First-principles data

Calculations on Bi3Cd2Sr4Sb [Cm, no. 8] with HSE06 hybrid DFT yield an energy of mixing from Sr2CdSb2 and Sr2CdBi2 in the Cmc21 structure of 1.079 meV/atom.